Calculated properties

We ran r2SCAN+rVV10 on rev-vdW-DF2 geometries on an ordered monolayer of C6H6O (R-OH → RO* + ½ H2, R = phenyl) on pristine Al(111) (4.84 molecules per nm², 2 per cell) (remark: this kind of calculation missed its lab check; such changes were mostly too negative; a thicker slab binds a little more weakly) and found that its work-function modification Δϕ due to the coating is -0.28 eV.

When the gas-phase ligand-exchange reaction SiHCl3 + Ga(CH3)3 → SiHCl2CH3 + Ga(CH3)2Cl is calculated with ωB97X-D3(BJ), the r(Si–C) for the bond formed in the first product is 1.85 Å, the Si–C Mayer bond order in the first product (new bond) is 1.15, the Hirshfeld charge of Si in the first product is 0.36 e, the newly formed Ga–Cl bond distance in product 2 is 2.17 Å, the Ga–Cl Mayer bond order in the second product (new bond) is 1.04 and the Hirshfeld charge at the Ga center of the second product is 0.53 e.

When Mg/Si co-substituted wurtzite AlN with cation-site fractions of 16.7% Mg and 16.7% Si ((0001) film at 0% biaxial strain, one quasi-random Al32Mg8Si8N48 cell) is calculated with HSE06 on r2SCAN+rVV10 geometries (remark: this method missed its lab check), the calculated electronic band gap (counting any defect levels) is 4.30 eV.

We ran RPBE on r2SCAN geometries on substitutional osmium on the molybdenum site in MoP (molybdenum phosphide) (P-6m2) (remark: not checked against measurements) and found that its heat of solution of osmium (references: bulk Os and bulk Mo) is 1.49 eV.

When Cu(cyclo[CH2CH2CHCHCH2CHCHCH])(hfac) adsorbed on Al/Cu-terminated θ-CuAl2(101) (hfac: hexafluoroacetylacetonate) is calculated with RPBE//rev-vdW-DF2 (remark: the same calculation in rev-vdW-DF2 missed its lab check; a bond is so stretched that an adsorbate may be little more than its pieces), the formation energy E_f with respect to solid copper and gaseous CH4, H2O, HF and H2 is 21.27 eV.

We ran HSE06 on polar o-ZrO2 co-doped on the cation sublattice with Mg (6.25%) and Ta (12.5%) (stress-free, one quasi-random Zr26Ta4Mg2O64 cell, single domain, axis 1 the long one and 3 along the polarization as counted from fluorite) (remark: not checked against measurements) and found that its elastic constant C11 is 297 GPa, its elastic constant C22 is 385 GPa, its elastic constant C33 is 381 GPa, its elastic constant C23 is 121 GPa, its elastic constant C13 is 76 GPa and its elastic constant C12 is 112 GPa.

We ran r2SCAN ΔSCF on r2SCAN+rVV10 geometries on a Cl atom (bonded to Mo, and to Ti of the surface; Cl-Mo 2.43 Å, Cl-surface Ti 2.65 Å) of intact adsorbed MoOCl4 on pristine (101) facet of anatase TiO2 (coverage 0.86 per nm²) (remark: not checked against measurements; partly dissociated, with a bond stretched by over 18%; at best metastable, as a reacted form is lower) and found that its EB(Cl 2p3/2) − EB(Cl 2p3/2, Cl bonded to Mo in MoOCl4 gas) is -1.69 eV, its initial-state term of ΔEB(Cl 2p3/2) relative to Cl attached to Mo in MoOCl4 gas is -0.54 eV and its core-hole screening part of the Cl 2p3/2 CLS relative to Cl bonded to Mo in an isolated MoOCl4 molecule is -1.15 eV.

We ran HSE06 on r2SCAN geometries on an O atom (bonded to 2 In, 1 Ga and 1 Zn at 1.88 to 2.22 Å) in amorphous mixed oxide of indium, gallium and zinc in the atomic proportions 1:3:2 (defect-free, quenched sample 8) (remark: such values missed their lab check; a learned potential made the glass; the sign means little, as η is near 1) and found that its ¹⁷O QCC (C_Q) is 3.08 MHz.

We ran r2SCAN + T-matrix on substitutional silver on the germanium site in zinc-blende Ge0.5Si0.5 (ordered model, charge -1) (remark: not checked against measurements; rough, as its electronic state depends on the k-points; the real, disordered material conducts heat much less well; sensitive to a small gap between the defect's levels) and found that its frequency of the lowest phonon-scattering resonance, sharp or broad, determined from scattering phase shifts is 1.8 THz.

We ran r2SCAN+rVV10 on a rearranged form of fluorinated α-Al2O3(1-102), with terminal F and bridging F, after replacing 0.8 O per nm² by 2 F each (1.22 nm² cell) (remark: a rebuilt layer, which a real surface needn't reach) and found that its ΔE_vac vs. the unmodified surface (referenced to the potential deep in the slab) is 0.92 eV.

When B occupying Si sites at the coincidence-lattice interface of tetragonal MoSi2(110) against N-terminated TiN(111) (one solute atom per 0.71 nm², matched at 4:9 surface cells, rotated by 0.1°, TiN strained by 0.9% and 0.6%) is calculated with RPBE (remark: not checked against measurements; an idealized interface, with no sites tried inside the TiN; the solute relaxes over 1 Å off that site), the E_seg at the most stable segregation site, relative to a substitutional site in bulk MoSi2 (negative if bound) is -0.94 eV.

When Si–N bond cleavage in the silicon nitride cluster model Si(NH2)(OH)2-N(SiH3)2 by F⁻ with NH4⁺ in aqueous solution (3 further explicit waters, etchant at 1 mol/L, its parts already together, associative path) is calculated with ωB97M-V/SMD//B3LYP-D4 (remark: this method missed its lab check; the change with temperature is unreliable; ωB97M-V's Si-N barriers are far below those from measured etch rates), the overall free-energy barrier ΔG‡ (80 °C, largest climb from the reactants or any earlier minimum) is 60.1 kJ mol⁻¹ and the log10 of the Eyring rate constant per bond (s⁻¹) at 80 °C and 1 M preassociated etchant is 4.0.